First-principles data

Calculations on the (110) Ga2SiTe surface in I-42d, no. 122 with band alignment in G0W0 (on r2SCAN's bands) yield an E_vac − E_VBM (G0W0, lowest-energy surface) of 5.52 eV and an electron affinity χ at the G_0W_0 level of 3.96 eV. With r2SCAN+rVV10, we obtain for the (100) surface of La3Si2O in P-1 an electron work function of 2.10 eV. Calculations on the (11-20) FeGa surface in R-3m, no. 166 with r2SCAN yield an E_surf of 1.38 J/m². Calculations on NbSe2Cl2 in P-1, no. 2 with HSE06 yield a calculated band gap of 1.87 eV. With r2SCAN, we obtain for LiMg6InO8 in Fm-3m a ΔE_f of -2.69 eV per atom. With HSEsol, we obtain for Cd11Zn4PtTe16 in I-42m, no. 121 a calculated band gap of 0.77 eV. With r2SCAN+rVV10, we obtain for CsTe4Se2 in P1, no. 1 a ΔE_f of -0.33 eV per atom. Calculations on Mg3Si4O10F2 in P-1, no. 2 with r2SCAN+U, scaled to measurement yield a r2SCAN+U-derived photon energy of Mn(II) emission of 1.72 eV. Calculations on ThTaN3 in Pnma, no. 62 with r2SCAN+rVV10 yield a bulk modulus B of 262 GPa. With r2SCAN, we obtain for the (021) surface of V20FeSi4C7 in Cmm2 an E_surf of 2.80 J/m². With r2SCAN, we obtain for the (211) inverse perovskite Eu3PbO surface an E_surf of 0.85 J/m². With r2SCAN, we obtain for ErNiGe in Pnma, no. 62 (remark: 4f moments left out) a net spin moment of 0.00 Bohr magnetons per atom.